Task: estimate the r2SCAN+rVV10 result for Al$_{4}$BP$_{5}$ [I$\bar{4}$m2, #119] (remark: doubtful: it includes the strain energy of another functional's geometry).
Answer: E$_{f}$ -0.5 eV/atom

Q: What does r²SCAN give for Ru$_{4}$VZr$_{3}$ [Im$\bar{3}$m, #229]?
A: The E$_{f}$ is -0.6 eV/atom.